DFT results

DFT (r2SCAN) predicts that rhombohedral Ag$_3$Al$_3$Zn$_5$ (space group #160) has a r.m.s. velocity on the Fermi surface of 9.79 10⁵ m/s, a plasma energy along the a direction of 6.39 eV, a plasma energy along the b direction of 6.39 eV and a plasma frequency for light polarized along c of 6.88 eV. DFT (r2SCAN) gives tetragonal Br$_4$Ca$_5$Sn (space group #87) a r.m.s. velocity on the Fermi surface of 4.64 10⁵ m/s, a plasma energy along the a direction of 2.82 eV, a plasma energy along the b direction of 2.82 eV and a plasma frequency for light polarized along c of 3.36 eV. DFT (r2SCAN) predicts that tetragonal AuZn$_2$ (space group #139) has a r.m.s. velocity on the Fermi surface of 13.65 10⁵ m/s, a plasma energy along the a direction of 8.76 eV, a plasma energy along the b direction of 8.76 eV and a plasma frequency for light polarized along c of 8.54 eV. DFT (r2SCAN) gives rhombohedral Sb$_6$Sn$_5$ (space group #166) a r.m.s. velocity on the Fermi surface of 9.65 10⁵ m/s, a plasma energy along the a direction of 5.84 eV, a plasma energy along the b direction of 5.84 eV and a plasma frequency for light polarized along c of 4.52 eV.